DFT results

At the r2SCAN level, B2NP [P-4m2] (+2.4% biaxial strain in the (110) plane) (remark: without LO-TO splitting) shows a highest-frequency Γ mode without LO–TO splitting of 953 cm⁻¹.